## Si: the Si(001) surface with 1 B, 1 P and 1 H added, and 1 Si removed, structure 635e57
PBEsol results
energy relative to the starting structure: 0.05 eV